{"formula": "tetragonal LiGeBO4", "sg": "I-4", "xc": "r²SCAN+rVV10", "lowest zone-center optical phonon frequency [1/cm]": 243, "highest phonon frequency at Γ with the non-analytical term correction [1/cm]": 1100}
{"formula": "Rb2KAu3As2", "sg": "R-3m", "xc": "r²SCAN+rVV10", "net spin moment [μB/atom]": 0.00}
{"formula": "rhombohedral Cr3SbSe6", "sg": "R-3", "xc": "r²SCAN+rVV10", "remark": "the magnetic order is undecided", "maximum local magnetic moment [μB]": 2.93, "volume magnetization μ0M [T]": 0.00, "ferromagnetic stabilization energy relative to the lowest competing magnetic order [meV per magnetic atom]": -0.5}
{"formula": "cubic perovskite SrZrO3", "xc": "HSE06", "theoretical VBM–CBM gap [eV]": 4.88}
{"formula": "hexagonal Ti2AlB2", "sg": "P-6m2", "case": "temperature: 1200", "xc": "PET-MAD, by classical dynamics at 300 K", "linear expansion coefficient α at 300 K from uMLIP molecular dynamics [10⁻⁶/K]": 11.5}
{"formula": "NaBiO2", "sg": "C2/c", "xc": "r2SCAN", "highest hole effective mass in any crystal direction [mₑ]": 2.98, "splitting between the top two valence bands at the VBM [eV]": 0.69, "closest approach in energy of the next band to the lowest conduction band in the vicinity of the CBM [eV]": 1.54, "minimum VB1–VB2 splitting over states near the VBM [eV]": 0.65}
{"formula": "rhombohedral NaSbN2", "sg": "R-3m", "xc": "r2SCAN", "ρ [g/cm³]": 5.75, "energy above the lowest-energy combination of other phases [meV atom⁻¹]": 247, "E_coh [eV per atom]": 3.29}
{"formula": "cubic Zn4TeO7", "sg": "F-43m", "xc": "r2SCAN", "electron effective mass m* [mₑ]": 0.17}
{"formula": "alpha-NaOH", "sg": "Cmcm", "xc": "r²SCAN+rVV10", "remark": "without LO-TO splitting", "highest phonon wavenumber at q = 0 (without LO–TO splitting) [1/cm]": 3790}
{"formula": "YScS3", "sg": "Pnma", "xc": "HSE06", "theoretical lowest direct bandgap [eV]": 2.95}
{"formula": "hexagonal InMo3Se3", "sg": "P6_3/m", "xc": "r²SCAN+rVV10", "mean atomic volume [Å³/atom]": 21.9}
{"formula": "Sr5Pb3TeBr14", "sg": "Imm2", "xc": "HSE06+D3", "theoretical lowest direct bandgap [eV]": 3.09, "ρ [g/cm³]": 5.56, "energy above the lowest-energy combination of other phases [meV atom⁻¹]": 32}
{"formula": "triclinic MoRe2Se4", "sg": "P-1", "xc": "HSE06", "theoretical lowest direct bandgap [eV]": 1.89}
{"formula": "gamma-LiFeO2", "sg": "I4_1/amd", "xc": "derived from harmonic phonons (r²SCAN+U, with PBE+U's Born charges)", "CV/V (r2SCAN+U, harmonic, T = 298 K) [MJ/(m³·K)]": 3.55}
{"formula": "4H-SnS2", "xc": "r²SCAN+rVV10", "E_f [eV per atom]": -0.52, "measured": "SnS2 (berndtite, P-3m1): formation enthalpy = -36.7 kcal/mol"}
{"formula": "trigonal Zr3Ru2Pd", "sg": "P-3m1", "case": "wavelength: 633, thickness: 10", "xc": "PBE", "average 700–1350 nm optical absorption per particle volume for a small spherical nanoparticle in water [μm² per μm³]": 5.3, "mean interband contribution to Im ε between 800 and 2500 nm": 47.2}